Calculated properties

Ca5PdAu4, film, in (110) orientation,, about 8 Å thick, with Li for the outermost Au
functional: HSE06
theoretical bandgap energy: 0.00 eV

Mg2Ir2Si(100) surface (P4/mbm), 6.1 Å film
functional: r²SCAN
workfunction: 3.91 eV

sodalite-type Ca4Al6O13, Cu-for-Al substitution (Cu_Al), 1 in 12
functional: r²SCAN
remark: doubtful
theoretical largest gap near EF: 2.428 eV

Sr2PtSn6 (P-3m1)
functional: HSE06
remark: doubtful: it includes the strain energy of another functional's geometry
E_form: -0.50 eV atom⁻¹